DFT results

Formula  Case  Functional  Remark  Domain-wall binding energy of the defect (positive = bound) [eV]  Absolute energy difference between the two domains [eV]
vacancy on the O sublattice at the 180° ferroelectric domain wall on (010) in polar orthorhombic (Pca2₁) Hf$_{0.5}$Zr$_{0.5}$O$_2$  with the tetragonal pattern reversed and the polar layers in register, which is locally Pbca, cations ordered in planes that alternate along c, charge +1, defect at (0.25, 0.25, 0.25) of the non-polar parent's cell, 4-fold O site, one defect per 53 Å² of wall  HSE06 on r²SCAN+rVV10 geometries  not checked against measurements; uncorrected for its images' field, which can attract the wall  0.000  0.003